Computed values

Task: estimate the PET-OMAD-S (machine-learned potential) result for ordered ScSb0.5P0.5 (space group P6_3/mmc).
Answer: E_form -1.28 eV per atom

Q: What does HSE06 give for K2YO6I (space group Fm-3m)?
A: The E_form is -1.73 eV per atom.

Task: estimate the PBEsol result for Al3InNP2As (space group Pm).
Answer: E_form -0.43 eV per atom

Task: estimate the PET-OMat-S (machine-learned potential) result for MgTaPt2 (space group P4/mmm).
Answer: E_form -0.74 eV per atom

Q: What does r2SCAN+D4 give for BeHg6Te7 (space group R3m) (remark: doubtful: it includes the strain energy of another functional's geometry)?
A: The E_form is -0.17 eV per atom.

Task: estimate the WC result for ordered GaP0.5Sb0.5 (space group Pmn2_1) (remark: doubtful: it includes the strain energy of another functional's geometry).
Answer: E_form -0.19 eV per atom

Task: estimate the SG4 result for Zr5ScRu2Pt4 (space group I4mm).
Answer: E_form -0.84 eV per atom

Task: estimate the r2SCAN result for InSbO4 (space group Cmcm).
Answer: E_form -1.47 eV per atom

Task: estimate the r2SCAN result for ordered AgIn0.5Ga0.5Te0.5Se1.5 (space group P1).
Answer: E_form -0.49 eV per atom

Task: estimate the HSE06 result for YPdZnSi2 (space group I-4m2) (remark: doubtful: it includes the strain energy of another functional's geometry).
Answer: E_form -0.84 eV per atom

Task: estimate the r2SCAN result for ZnCrP2O7 (space group P1).
Answer: E_form -2.21 eV per atom

Q: What does PET-OMat-S (machine-learned potential) give for CsNa2Sb (space group Fm-3m)?
A: The E_form is -0.36 eV per atom.

Q: What does r2SCAN+SOC give for V6CN2 (space group P312)?
A: The E_form is -0.95 eV per atom.

Task: estimate the PBEsol result for PbGeSeTe (space group R3m).
Answer: E_form -0.29 eV per atom

Task: estimate the r2SCAN+rVV10 result for Ag2HfCl6 (space group P-31m).
Answer: E_form -1.50 eV per atom

Task: estimate the RPA@r2SCAN result for Zr2WNi (space group P4/mmm).
Answer: E_form -0.10 eV per atom

Task: estimate the PET-OMat-S (machine-learned potential) result for Ru4PtAl5 (space group P4/mmm).
Answer: E_form -0.74 eV per atom

Task: estimate the PBEsol result for Ba3La4O9 (space group R3).
Answer: E_form -3.10 eV per atom

Task: estimate the LDA result for Zr3C2 (space group P-3m1).
Answer: E_form -0.82 eV per atom

Q: What does r2SCAN give for Ge5Si7 (space group P3m1)?
A: The E_form is 0.02 eV per atom.

Q: What does r2SCAN give for NiAgCu3 (space group Imm2)?
A: The E_form is 0.11 eV per atom.

Q: What does vdW-DF give for MgScIrCu (space group F-43m)?
A: The E_form is -0.59 eV per atom.

Q: What does MS0 give for Na3HF2 (space group P-3m1)?
A: The E_form is -1.97 eV per atom.

Task: estimate the vdW-DF-cx result for NbMoSe3Te (space group P3m1).
Answer: E_form -0.65 eV per atom

Task: estimate the r2SCAN result for Ba2Sb2Se5 (space group P2_1/c).
Answer: E_form -1.22 eV per atom

Task: estimate the HSE06 result for BaAu2SnTe4 (space group I222).
Answer: E_form -0.66 eV per atom

Task: estimate the r2SCAN result for In6GaP3As4 (space group R3m).
Answer: E_form -0.38 eV per atom

Q: What does AM05 give for AgAsO3 (space group C2/m) (remark: doubtful: it includes the strain energy of another functional's geometry)?
A: The E_form is -0.78 eV per atom.

Task: estimate the SCAN result for Ga2Al2N3P (space group Cmm2) (remark: doubtful: it includes the strain energy of another functional's geometry).
Answer: E_form -0.77 eV per atom

Q: What does PBEsol give for KAlS2 (space group I-42d)?
A: The E_form is -1.28 eV per atom.

Q: What does LDA give for Al8CoPtNi2 (space group C2/m)?
A: The E_form is -0.47 eV per atom.

Task: estimate the HSE06 result for BaYAgS2Se (space group Cmcm).
Answer: E_form -1.80 eV per atom